Computed values

Compound  Case  Theory  Remark  Result
loss of bromine from Al(CH3CH(CH2)CH3)3Br* to form Al(CH3CH(CH2)CH3)3* and Br* on aluminum-terminated Al3Ta(110)  -  optB88-vdW//rev-vdW-DF2  the same calculation in rev-vdW-DF2 missed its lab check  activation energy from the adsorbed reactant 0.41 eV
*HN(CH3)2 → *CH3NHCH2 + *H over Ir(111)  -  optB88-vdW//rev-vdW-DF2  the same calculation in rev-vdW-DF2 missed its lab check  activation energy from the adsorbed reactant 0.88 eV; energy of the activated complex relative to the reactant in the gas phase -0.70 eV
*CH3CH2C → *CH3CHC + *H over Co(0001)  -  RPBE//rev-vdW-DF2  -  activation energy from the adsorbed reactant 0.81 eV
cyclo[CCH2CHCHCHCHCHCH]* → cyclo[CCHCHCHCHCHCHCH]* + H* on Al-terminated θ-CuAl2(001)  -  RPBE//rev-vdW-DF2  -  activation energy from the adsorbed reactant 1.04 eV
reaction cyclo[CH(SiH)CHCHCHCH]* → cyclo[CH(Si)CHCHCHCH]* + H* on Si-terminated CoSi2(111)  -  r2SCAN+rVV10//rev-vdW-DF2  the same calculation in rev-vdW-DF2 missed its lab check  activation energy from the adsorbed reactant 0.91 eV
*CH2CHO → *CHCHO + *H over W(110)  -  RPBE//rev-vdW-DF2  -  activation energy from the adsorbed reactant 0.47 eV
*CH3CNHCH → *CH3CNHC + *H over Rh(111)  -  RPBE//rev-vdW-DF2  -  activation energy from the adsorbed reactant 0.75 eV
reaction Mo((CH3)3CN)2(N(CH3)2)2* → Mo((CH3)3CN)2(CH3NCH2)(N(CH3)2)* + H* on Mo(110) precovered with 3.4 C2H5 per nm²  1.75 nm² cell  r2SCAN+rVV10//rev-vdW-DF2  the same calculation in rev-vdW-DF2 missed its lab check on clean surfaces' barriers; the layer rearranges into a higher form than its reference, and a lower one may exist  activation energy from the adsorbed reactant 0.50 eV; energy of the activated complex relative to the reactant in the gas phase -2.34 eV; coverage-induced shift of the transition-state energy from its clean-surface value, both relative to the gas phase 2.49 eV